Calculated properties

cleavage of the Si–O bond in Si(C$_{2}$H$_{5}$)(CH$_{3}$)$_{2}$-OSiH$_{3}$ (a model cluster for a silylated oxide or low-k dielectric) by aqueous HF$_{2}$⁻, 3 additional explicit water molecules, 1 M etchant, associative mechanism by ωB97M-V/SMD//B3LYP-D4 (remark: this method missed its lab check) → Gibbs energy of the reactant complex relative to the separated reactants (25 °C) 26.0 kJ/mol, Gibbs energy of the first transition state relative to the separated reactants (Si-F forms, 25 °C) 86.1 kJ/mol, Gibbs energy of the intermediate relative to the separated reactants (adduct, 25 °C) 76.6 kJ/mol, Gibbs energy of the second transition state relative to the separated reactants (Si-O breaks and H transfer, 25 °C) 79.4 kJ/mol, Gibbs energy of the product complex relative to the separated reactants (25 °C) 25.1 kJ/mol
aqueous Si-N bond scission in Si(NH$_{2}$)$_{3}$-NHSiF$_{3}$ (a cluster representing silicon nitride) by HF in the presence of H$_{3}$O⁺, associative mechanism, 3 additional explicit waters, preformed etchant complex at 1 mol/L by ωB97M-V/SMD//B3LYP-D4 (remark: this method missed its lab check) → Gibbs energy of the reactant complex relative to the separated reactants (25 °C) -30.7 kJ/mol, Gibbs energy of the first intermediate relative to the separated reactants (adduct, 25 °C) -63.0 kJ/mol, Gibbs energy of the second intermediate relative to the separated reactants (adduct, 25 °C) -110.2 kJ/mol, Gibbs energy of the third transition state relative to the separated reactants (Si-O forms, 25 °C) -86.2 kJ/mol, Gibbs energy of the third intermediate relative to the separated reactants (adduct, 25 °C) -98.2 kJ/mol, Gibbs energy of the fourth transition state relative to the separated reactants (4 H transfers, 25 °C) -87.4 kJ/mol
breaking of the Ga-N bond in a cluster model of GaN, Ga(NH$_{2}$)$_{2}$(NH$_{3}$)-NHGa(NH$_{2}$)$_{2}$(NH$_{3}$), on reaction with HF$_{2}$⁻ in the aqueous phase, with 3 extra explicit water molecules and 1 M etchant, route where the new group first attaches to the metal by ωB97M-V/SMD//B3LYP-D4 (remark: this method missed its lab check; includes the metal's uptake of water; the metal may hold too few waters; forms with a further bridge, which can be much lower, were left out) → Gibbs energy of the reactant complex relative to the separated reactants (25 °C) -118.7 kJ/mol, Gibbs energy of the first transition state relative to the separated reactants (Ga-F forms, 25 °C) -83.6 kJ/mol, Gibbs energy of the intermediate relative to the separated reactants (with the bond whole and a new group other than water on the metal, 25 °C) -104.8 kJ/mol, Gibbs energy of the second transition state relative to the separated reactants (Ga-N breaks, 25 °C) -66.3 kJ/mol, Gibbs energy of the product complex relative to the separated reactants (25 °C) -111.1 kJ/mol
H$_{3}$PO$_{4}$-assisted hydrolysis of the Si–Ge bond in the SiGe cluster model SiH(GeH$_{3}$)$_{2}$-GeH$_{3}$ in aqueous solution, direct reaction in 1 M etchant without forming an adduct, 3 extra explicit solvent waters by PBE0-D3(BJ)/SMD//B3LYP-D4 (remark: this method missed its lab check) → Gibbs energy of the reactant complex relative to the separated reactants (25 °C) 30.0 kJ/mol, Gibbs energy of the first transition state relative to the separated reactants (Si-O forms, Si-Ge breaks and 2 H transfers, 25 °C) 133.8 kJ/mol, Gibbs energy of the intermediate relative to the separated reactants (with the bond broken and a new group on the center, 25 °C) 119.6 kJ/mol, Gibbs energy of the second transition state relative to the separated reactants (3 H transfers, 25 °C) 118.2 kJ/mol, Gibbs energy of the product complex relative to the separated reactants (25 °C) 6.6 kJ/mol
GeH$_{2}$(OH)-GeH$_{3}$ germanium cluster model with its Ge-Ge bond oxidized by H$_{2}$O$_{2}$ and HCl in aqueous solution, 3 extra explicit H2O, preassociated etchant at 1 mol/L, multistep oxidation by ωB97M-V/C-PCM//B3LYP-D4 (remark: this method missed its lab check) → Gibbs energy of the reactant complex relative to the separated reactants (25 °C) 11.4 kJ/mol, Gibbs energy of the first intermediate relative to the separated reactants (adduct, 25 °C) 9.6 kJ/mol, Gibbs energy of the second transition state relative to the separated reactants (H transfer, 25 °C) 16.9 kJ/mol, Gibbs energy of the second intermediate relative to the separated reactants (adduct, 25 °C) 19.8 kJ/mol, Gibbs energy of the product complex relative to the separated reactants (25 °C) -372.5 kJ/mol
the aqueous cleavage of the Ge-Ge bond of GeH2(GeH3)-GeH3 (a cluster model of germanium) by HF2⁻, 6 further explicit waters, etchant at 1 mol/L, direct path with no adduct by r²SCAN-D4/SMD//B3LYP-D4 (remark: this method missed its lab check) → Gibbs energy of the reactant complex relative to the separated reactants (25 °C) 33.5 kJ/mol, Gibbs energy of the intermediate relative to the separated reactants (with the bond broken and a new group on the center, 25 °C) 143.4 kJ/mol, Gibbs energy of the second transition state relative to the separated reactants (H transfer, 25 °C) 145.6 kJ/mol, Gibbs energy of the product complex relative to the separated reactants (25 °C) 43.6 kJ/mol
wet HF etch of the Si-O bond in SiH(CH$_{3}$)$_{2}$-OSiH$_{3}$, a cluster representing a silylated oxide or low-k film, 3 additional explicit water molecules, 1 M etchant, associative mechanism by LC-ωPBE-D3(BJ)/SMD//B3LYP-D4 (remark: this method missed its lab check) → Gibbs energy of the reactant complex relative to the separated reactants (25 °C) 28.7 kJ/mol, Gibbs energy of the intermediate relative to the separated reactants (adduct, 25 °C) 83.6 kJ/mol, Gibbs energy of the second transition state relative to the separated reactants (Si-O breaks and 2 H transfers, 25 °C) 87.0 kJ/mol, Gibbs energy of the product complex relative to the separated reactants (25 °C) 25.2 kJ/mol
the aqueous cleavage of the Ti-O bond of Ti(OH)3-OTi(OH)3 (a cluster model of TiO2) by OH⁻, 2 further explicit waters, etchant at 1 mol/L, hydrolysis by ωB97M-V/SMD//B3LYP-D4 (remark: this method missed its lab check; includes the metal's uptake of water; the metal may hold too few waters; forms with a further bridge, which can be much lower, were left out) → Gibbs energy of the reactant complex relative to the separated reactants (25 °C) -52.8 kJ/mol, Gibbs energy of the transition state relative to the separated reactants (Ti-O breaks, 25 °C) -15.7 kJ/mol, Gibbs energy of the product complex relative to the separated reactants (25 °C) -28.1 kJ/mol
Si-O bond cleavage in Si(OH)$_{3}$-OH by HF in aqueous solution, 4 additional explicit water molecules, 1 M etchant, associative mechanism by PBE0-D3(BJ)/SMD//B3LYP-D4 (remark: this method missed its lab check) → Gibbs energy of the reactant complex relative to the separated reactants (25 °C) 13.6 kJ/mol, Gibbs energy of the first transition state relative to the separated reactants (Si-F forms, 25 °C) 60.1 kJ/mol, Gibbs energy of the first intermediate relative to the separated reactants (adduct, 25 °C) 33.8 kJ/mol, Gibbs energy of the second intermediate relative to the separated reactants (adduct, 25 °C) 22.0 kJ/mol, Gibbs energy of the third transition state relative to the separated reactants (Si-O breaks, 25 °C) 31.2 kJ/mol, Gibbs energy of the product complex relative to the separated reactants (25 °C) -6.4 kJ/mol
the aqueous oxidation of the Ge-H bond of Ge(GeH3)(SiH3)2-H (a cluster model of SiGe) by H2O2, 3 further explicit waters, etchant at 1 mol/L, one-step oxidation by PBE0-D3(BJ)/SMD//B3LYP-D4 (remark: this method missed its lab check) → Gibbs energy of the reactant complex relative to the separated reactants (25 °C) 27.2 kJ/mol, Gibbs energy of the transition state relative to the separated reactants (Ge-O forms, H-O forms, Ge-H breaks, O-O breaks and H transfer, 25 °C) 123.3 kJ/mol, Gibbs energy of the product complex relative to the separated reactants (25 °C) -327.7 kJ/mol
F⁻-induced Zr–O bond scission in the ZrO$_{2}$ model cluster Zr(OH)F$_{2}$-OZr(OH)$_{3}$ in water, with 3 extra explicit water molecules and 1 M etchant, route where the new group first attaches to the metal by ωB97M-V/SMD//B3LYP-D4 (remark: this method missed its lab check; includes the metal's uptake of water; the metal may hold too few waters; forms with a further bridge, which can be much lower, were left out) → Gibbs energy of the reactant complex relative to the separated reactants (25 °C) -68.2 kJ/mol, Gibbs energy of the first transition state relative to the separated reactants (Zr-F forms and H transfer, 25 °C) -50.4 kJ/mol, Gibbs energy of the first intermediate relative to the separated reactants (with the bond whole and a new group other than water on the metal, 25 °C) -120.6 kJ/mol, Gibbs energy of the second transition state relative to the separated reactants (H transfer, 25 °C) -75.8 kJ/mol, Gibbs energy of the second intermediate relative to the separated reactants (with the bond whole and a new group other than water on the metal, 25 °C) -136.8 kJ/mol, Gibbs energy of the third transition state relative to the separated reactants (Zr-O breaks, 25 °C) -73.4 kJ/mol
breaking of the Si-O bond in a cluster model of SiO$_{2}$, Si(OH)$_{3}$-OSiH$_{3}$, on reaction with OH⁻ in the aqueous phase, 6 additional explicit water molecules, 1 M etchant, associative mechanism by r²SCAN-D4/SMD//B3LYP-D4 (remark: this method missed its lab check) → Gibbs energy of the reactant complex relative to the separated reactants (25 °C) -21.9 kJ/mol, Gibbs energy of the first transition state relative to the separated reactants (Si-O forms and H transfer, 25 °C) 34.2 kJ/mol, Gibbs energy of the intermediate relative to the separated reactants (adduct, 25 °C) 2.8 kJ/mol, Gibbs energy of the second transition state relative to the separated reactants (Si-O breaks, 25 °C) 23.5 kJ/mol, Gibbs energy of the product complex relative to the separated reactants (25 °C) -27.8 kJ/mol
cleavage of the Si–O bond by HF in water for the SiF$_{3}$-OSi(OH)$_{3}$ cluster model of SiO$_{2}$, 4 additional explicit water molecules, 1 M etchant, associative mechanism by LC-ωPBE-D3(BJ)/SMD//B3LYP-D4 (remark: this method missed its lab check) → Gibbs energy of the reactant complex relative to the separated reactants (25 °C) 16.3 kJ/mol, Gibbs energy of the first transition state relative to the separated reactants (Si-F forms and H transfer, 25 °C) 27.2 kJ/mol, Gibbs energy of the first intermediate relative to the separated reactants (adduct, 25 °C) -9.9 kJ/mol, Gibbs energy of the second transition state relative to the separated reactants (Si-O forms, 25 °C) 18.2 kJ/mol, Gibbs energy of the second intermediate relative to the separated reactants (adduct, 25 °C) 4.1 kJ/mol, Gibbs energy of the third intermediate relative to the separated reactants (adduct, 25 °C) -6.8 kJ/mol
cleavage of the Si-N bond in SiF$_{3}$-N(SiH$_{3}$)$_{2}$ (a Si3N4 model cluster) by aqueous F⁻, 4 additional explicit water molecules, 1 M etchant, associative mechanism by ωB97M-V/C-PCM//B3LYP-D4 (remark: this method missed its lab check) → Gibbs energy of the reactant complex relative to the separated reactants (25 °C) 32.4 kJ/mol, Gibbs energy of the first intermediate relative to the separated reactants (adduct, 25 °C) -34.3 kJ/mol, Gibbs energy of the second transition state relative to the separated reactants (Si-O forms, 25 °C) -12.2 kJ/mol, Gibbs energy of the second intermediate relative to the separated reactants (adduct, 25 °C) -25.9 kJ/mol, Gibbs energy of the third transition state relative to the separated reactants (3 H transfers, 25 °C) 24.3 kJ/mol, Gibbs energy of the third intermediate relative to the separated reactants (adduct, 25 °C) -39.2 kJ/mol
solution-phase oxidation of the Ge-Ge linkage of GeH$_{2}$(OH)-GeH$_{3}$ (a molecular cluster representing germanium) by CH3C(O)OOH together with HF in water, 3 extra explicit H2O, preassociated etchant at 1 mol/L, multistep oxidation by ωB97M-V/SMD//B3LYP-D4 (remark: this method missed its lab check) → Gibbs energy of the reactant complex relative to the separated reactants (25 °C) 19.6 kJ/mol, Gibbs energy of the first transition state relative to the separated reactants (Ge-O forms and 2 H transfers, 25 °C) 45.4 kJ/mol, Gibbs energy of the intermediate relative to the separated reactants (adduct, 25 °C) 22.0 kJ/mol, Gibbs energy of the product complex relative to the separated reactants (25 °C) -368.6 kJ/mol
wet-etch step in which aqueous H$_{2}$O$_{2}$ breaks the Si-O bond of the SiO$_{2}$ cluster model SiF$_{3}$-OSiH$_{3}$ while keeping its own O-O bond, 3 additional explicit water molecules, 1 M etchant, associative mechanism by PBE0-D3(BJ)/SMD//B3LYP-D4 (remark: this method missed its lab check) → Gibbs energy of the reactant complex relative to the separated reactants (25 °C) 33.4 kJ/mol, Gibbs energy of the first transition state relative to the separated reactants (Si-O forms, 25 °C) 39.7 kJ/mol, Gibbs energy of the first intermediate relative to the separated reactants (adduct, 25 °C) 18.7 kJ/mol, Gibbs energy of the second transition state relative to the separated reactants (H transfer, 25 °C) 29.7 kJ/mol, Gibbs energy of the second intermediate relative to the separated reactants (adduct, 25 °C) 20.0 kJ/mol, Gibbs energy of the third transition state relative to the separated reactants (Si-O forms and H transfer, 25 °C) 62.0 kJ/mol
GeH(OH)$_{2}$-GeH$_{3}$ germanium cluster model with its Ge-Ge bond oxidized by H$_{2}$O$_{2}$ and NH$_{3}$ in aqueous solution, 3 extra explicit H2O, preassociated etchant at 1 mol/L, multistep oxidation by ωB97M-V/SMD//B3LYP-D4 (remark: this method missed its lab check) → Gibbs energy of the reactant complex relative to the separated reactants (25 °C) 22.6 kJ/mol, Gibbs energy of the intermediate relative to the separated reactants (adduct, 25 °C) 42.7 kJ/mol, Gibbs energy of the second transition state relative to the separated reactants (Ge-O forms, Ge-Ge breaks, O-O breaks and H transfer, 25 °C) 109.5 kJ/mol, Gibbs energy of the product complex relative to the separated reactants (25 °C) -351.0 kJ/mol
cleavage of Ge–O in Ge(GeH$_{3}$)(OH)$_{2}$–OGeH$_{3}$ by HF$_{2}$⁻ (aq.), native Ge oxide cluster model, 3 additional explicit water molecules, 1 M etchant, associative mechanism by r²SCAN-D4/SMD//B3LYP-D4 (remark: this method missed its lab check) → Gibbs energy of the reactant complex relative to the separated reactants (25 °C) 6.2 kJ/mol, Gibbs energy of the first transition state relative to the separated reactants (Ge-F forms, 25 °C) 34.2 kJ/mol, Gibbs energy of the intermediate relative to the separated reactants (adduct, 25 °C) 24.6 kJ/mol, Gibbs energy of the second transition state relative to the separated reactants (Ge-O breaks and H transfer, 25 °C) 33.9 kJ/mol, Gibbs energy of the product complex relative to the separated reactants (25 °C) 17.5 kJ/mol
the aqueous cleavage of the Si-O bond of SiF3-OSiH3 (a cluster model of SiO2) by NH2OH (by its O), 3 further explicit waters, etchant at 1 mol/L, associative path by PBE0-D3(BJ)/SMD//B3LYP-D4 (remark: this method missed its lab check) → Gibbs energy of the reactant complex relative to the separated reactants (25 °C) 28.3 kJ/mol, Gibbs energy of the first transition state relative to the separated reactants (Si-O forms, 25 °C) 29.4 kJ/mol, Gibbs energy of the first intermediate relative to the separated reactants (adduct, 25 °C) 20.4 kJ/mol, Gibbs energy of the second transition state relative to the separated reactants (H transfer, 25 °C) 24.0 kJ/mol, Gibbs energy of the second intermediate relative to the separated reactants (adduct, 25 °C) -15.9 kJ/mol, Gibbs energy of the third transition state relative to the separated reactants (Si-O forms, 25 °C) 5.6 kJ/mol
the aqueous cleavage of the B-O bond of B(OH)2-OSi(OH)3 (a cluster model of borosilicate glass) by acid hydrolysis with H3O⁺, 2 further explicit waters, etchant at 1 mol/L, associative path by ωB97M-V/SMD//B3LYP-D4 (remark: this method missed its lab check; probably too high, as the hydronium must stay beside the bond) → Gibbs energy of the reactant complex relative to the separated reactants (25 °C) 23.3 kJ/mol, Gibbs energy of the first transition state relative to the separated reactants (B-O forms, 25 °C) 54.0 kJ/mol, Gibbs energy of the first intermediate relative to the separated reactants (adduct, 25 °C) 48.0 kJ/mol, Gibbs energy of the second intermediate relative to the separated reactants (adduct, 25 °C) 63.3 kJ/mol, Gibbs energy of the third transition state relative to the separated reactants (B-O breaks and H transfer, 25 °C) 65.6 kJ/mol, Gibbs energy of the product complex relative to the separated reactants (25 °C) 32.2 kJ/mol
breaking of the In-As bond in a cluster model of InAs, In(OH)$_{2}$(H$_{2}$O)-AsH$_{2}$, on reaction with OH⁻ in the aqueous phase, with 1 more explicit water and 1 M etchant, by hydrolysis by ωB97M-V/C-PCM//B3LYP-D4 (remark: this method missed its lab check; includes the metal's uptake of water; the metal may hold too few waters; with so few waters the separated reactants lie too high, so the etchant seems too reactive) → Gibbs energy of the reactant complex relative to the separated reactants (25 °C) -84.2 kJ/mol, Gibbs energy of the first transition state relative to the separated reactants (In-As breaks, 25 °C) 21.1 kJ/mol, Gibbs energy of the intermediate relative to the separated reactants (with the bond broken and no new group other than water on the metal, 25 °C) 14.2 kJ/mol, Gibbs energy of the second transition state relative to the separated reactants (H transfer, 25 °C) 23.7 kJ/mol, Gibbs energy of the product complex relative to the separated reactants (25 °C) -24.4 kJ/mol
the aqueous cleavage of the Si-H bond of SiH3-H by HF with H3O⁺, 3 further explicit waters, etchant at 1 mol/L, its parts already together, direct path with no adduct by ωB97M-V/SMD//B3LYP-D4 (remark: this method missed its lab check) → Gibbs energy of the reactant complex relative to the separated reactants (25 °C) 29.2 kJ/mol, Gibbs energy of the transition state relative to the separated reactants (Si-F forms, Si-H breaks and 3 H transfers, 25 °C) 96.2 kJ/mol, Gibbs energy of the product complex relative to the separated reactants (25 °C) -51.9 kJ/mol
aqueous scission of the Si-Si bond in Si(OH)F-Si by water, assisted by H$_{3}$PO$_{4}$, on the edge of a 10-atom silicon cage terminated with H, a cluster model of Si (100), 3 additional explicit water molecules, 1 M etchant, associative mechanism by ωB97M-V/SMD//B3LYP-D4 (remark: this method missed its lab check) → Gibbs energy of the reactant complex relative to the separated reactants (25 °C) 9.6 kJ/mol, Gibbs energy of the first intermediate relative to the separated reactants (adduct, 25 °C) 81.8 kJ/mol, Gibbs energy of the second transition state relative to the separated reactants (Si-Si breaks, 25 °C) 83.9 kJ/mol, Gibbs energy of the second intermediate relative to the separated reactants (with the bond broken and a new group on the center, 25 °C) 67.2 kJ/mol, Gibbs energy of the third transition state relative to the separated reactants (H transfer, 25 °C) 75.7 kJ/mol, Gibbs energy of the product complex relative to the separated reactants (25 °C) -69.6 kJ/mol
cleavage of the Zn–Te bond by H$_{3}$PO$_{4}$ in water for the Zn(OH)(H$_{2}$O)$_{2}$-TeH cluster model of ZnTe, with 3 extra explicit water molecules and 1 M etchant, route where the new group first attaches to the metal by ωB97M-V/C-PCM//B3LYP-D4 (remark: this method missed its lab check; includes the metal's uptake of water; the metal may hold too few waters) → Gibbs energy of the reactant complex relative to the separated reactants (25 °C) -47.8 kJ/mol, Gibbs energy of the first transition state relative to the separated reactants (Zn-O forms, 25 °C) -27.0 kJ/mol, Gibbs energy of the intermediate relative to the separated reactants (with the bond whole and a new group other than water on the metal, 25 °C) -62.0 kJ/mol, Gibbs energy of the second transition state relative to the separated reactants (Zn-Te breaks, 25 °C) -10.9 kJ/mol, Gibbs energy of the product complex relative to the separated reactants (25 °C) -35.3 kJ/mol
cleavage of the Ti–O bond by HCl in water for the Ti(OH)F$_{2}$-OTi(OH)$_{3}$ cluster model of TiO$_{2}$, pathway with the new ligand coordinating to the metal first, 3 additional explicit waters, preformed etchant complex at 1 mol/L by LC-ωPBE-D3(BJ)/SMD//B3LYP-D4 (remark: this method missed its lab check; includes the metal's uptake of water; the metal may hold too few waters; forms with a further bridge, which can be much lower, were left out) → Gibbs energy of the reactant complex relative to the separated reactants (25 °C) -36.5 kJ/mol, Gibbs energy of the intermediate relative to the separated reactants (with the bond whole and a new group other than water on the metal, 25 °C) -19.3 kJ/mol, Gibbs energy of the second transition state relative to the separated reactants (Ti-O breaks, 25 °C) 6.2 kJ/mol, Gibbs energy of the product complex relative to the separated reactants (25 °C) -21.2 kJ/mol
cleavage of the Ge–O bond by HCl in water for the Ge(SiH$_{3}$)$_{3}$-OH cluster model of SiGe, associative mechanism, 3 additional explicit waters, preformed etchant complex at 1 mol/L by r²SCAN-D4/SMD//B3LYP-D4 (remark: this method missed its lab check) → Gibbs energy of the reactant complex relative to the separated reactants (25 °C) 11.9 kJ/mol, Gibbs energy of the first transition state relative to the separated reactants (Ge-Cl forms, 25 °C) 32.9 kJ/mol, Gibbs energy of the intermediate relative to the separated reactants (adduct, 25 °C) -5.2 kJ/mol, Gibbs energy of the product complex relative to the separated reactants (25 °C) -9.2 kJ/mol
Si-O bond breaking by H2O in the water-solvated Si(OSiH$_{3}$)(OH)$_{2}$-OH cluster model of SiO$_{2}$, pure water, 3 explicit water molecules added, via the associative pathway by DLPNO-CCSD(T)/CBS//B3LYP-D4 plus ωB97M-V/SMD solvation (remark: this method missed its lab check) → Gibbs energy of the reactant complex relative to the separated reactants (25 °C) 13.7 kJ/mol, Gibbs energy of the first transition state relative to the separated reactants (Si-O forms, 25 °C) 60.6 kJ/mol, Gibbs energy of the first intermediate relative to the separated reactants (adduct, 25 °C) 60.1 kJ/mol, Gibbs energy of the second intermediate relative to the separated reactants (adduct, 25 °C) 94.4 kJ/mol, Gibbs energy of the third intermediate relative to the separated reactants (adduct, 25 °C) 54.9 kJ/mol, Gibbs energy of the fourth transition state relative to the separated reactants (Si-O breaks, 25 °C) 60.2 kJ/mol
breaking of the Ti-O bond in a cluster model of TiO$_{2}$, Ti(OH)F$_{2}$-OTi(OH)$_{3}$, on reaction with HF$_{2}$⁻ in the aqueous phase, with 3 extra explicit water molecules and 1 M etchant, route where the new group first attaches to the metal by ωB97M-V/SMD//B3LYP-D4 (remark: this method missed its lab check; includes the metal's uptake of water; the metal may hold too few waters; forms with a further bridge, which can be much lower, were left out) → Gibbs energy of the reactant complex relative to the separated reactants (25 °C) -35.4 kJ/mol, Gibbs energy of the first transition state relative to the separated reactants (Ti-F forms and H transfer, 25 °C) -9.9 kJ/mol, Gibbs energy of the first intermediate relative to the separated reactants (with the bond whole and a new group other than water on the metal, 25 °C) -65.0 kJ/mol, Gibbs energy of the second transition state relative to the separated reactants (Ti-F forms, 25 °C) -32.1 kJ/mol, Gibbs energy of the second intermediate relative to the separated reactants (with the bond whole and a new group other than water on the metal, 25 °C) -93.8 kJ/mol, Gibbs energy of the third transition state relative to the separated reactants (2 H transfers, 25 °C) -28.5 kJ/mol
Si(OH)$_{3}$-Si(SiH$_{3}$)(GeH$_{3}$)$_{2}$/H2O etch reaction (SiGe cluster model, Si-Si bond breaking, aqueous), pure water, 3 explicit water molecules added, via the associative pathway by LC-ωPBE-D3(BJ)/SMD//B3LYP-D4 (remark: this method missed its lab check) → Gibbs energy of the reactant complex relative to the separated reactants (25 °C) 6.0 kJ/mol, Gibbs energy of the first transition state relative to the separated reactants (Si-O forms, 25 °C) 61.3 kJ/mol, Gibbs energy of the first intermediate relative to the separated reactants (adduct, 25 °C) 47.8 kJ/mol, Gibbs energy of the second transition state relative to the separated reactants (Si-Si breaks and H transfer, 25 °C) 95.4 kJ/mol, Gibbs energy of the second intermediate relative to the separated reactants (with the bond broken and a new group on the center, 25 °C) 63.3 kJ/mol, Gibbs energy of the product complex relative to the separated reactants (25 °C) -76.3 kJ/mol
aqueous cleavage of the Si-Si bond of Si(OH)-Si at a corner of a ten-atom cage cut from silicon and capped with H, as on a (111) face (a cluster model of silicon) by HF with H3O⁺, associative mechanism, 3 additional explicit waters, preformed etchant complex at 1 mol/L by PBE0-D3(BJ)/SMD//B3LYP-D4 (remark: this method missed its lab check) → Gibbs energy of the reactant complex relative to the separated reactants (25 °C) 14.9 kJ/mol, Gibbs energy of the first transition state relative to the separated reactants (Si-F forms and H transfer, 25 °C) 89.6 kJ/mol, Gibbs energy of the intermediate relative to the separated reactants (adduct, 25 °C) 80.3 kJ/mol, Gibbs energy of the second transition state relative to the separated reactants (Si-Si breaks and 3 H transfers, 25 °C) 115.8 kJ/mol, Gibbs energy of the product complex relative to the separated reactants (25 °C) -45.7 kJ/mol
the aqueous cleavage of the Ti-N bond of Ti(NH2)3-NHTi(NH2)3 (a cluster model of a nitrogen-rich nitride of Ti) by H3PO4, 3 further explicit waters, etchant at 1 mol/L, a path on which the metal first binds the new group by r²SCAN-D4/SMD//B3LYP-D4 (remark: this method missed its lab check; includes the metal's uptake of water; the metal may hold too few waters; forms with a further bridge, which can be much lower, were left out) → Gibbs energy of the reactant complex relative to the separated reactants (25 °C) -447.8 kJ/mol, Gibbs energy of the first transition state relative to the separated reactants (Ti-O forms, 25 °C) -440.7 kJ/mol, Gibbs energy of the intermediate relative to the separated reactants (with the bond whole and a new group other than water on the metal, 25 °C) -512.7 kJ/mol, Gibbs energy of the second transition state relative to the separated reactants (Ti-O forms and Ti-N breaks, 25 °C) -466.5 kJ/mol
F⁻-induced Ta–O bond scission in the Ta$_{2}$O$_{5}$ model cluster TaO(OH)$_{2}$-OTaO(OH)$_{2}$ in water, with 6 extra explicit water molecules and 1 M etchant, route where the new group first attaches to the metal by ωB97M-V/SMD//B3LYP-D4 (remark: this method missed its lab check; includes the metal's uptake of water; the metal may hold too few waters; forms with a further bridge, which can be much lower, were left out) → Gibbs energy of the reactant complex relative to the separated reactants (25 °C) -106.1 kJ/mol, Gibbs energy of the first transition state relative to the separated reactants (Ta-F forms, 25 °C) -88.0 kJ/mol, Gibbs energy of the first intermediate relative to the separated reactants (with the bond whole and a new group other than water on the metal, 25 °C) -139.4 kJ/mol, Gibbs energy of the second transition state relative to the separated reactants (H transfer, 25 °C) -100.4 kJ/mol, Gibbs energy of the second intermediate relative to the separated reactants (with the bond whole and a new group other than water on the metal, 25 °C) -123.4 kJ/mol, Gibbs energy of the third transition state relative to the separated reactants (Ta-O breaks, 25 °C) -83.4 kJ/mol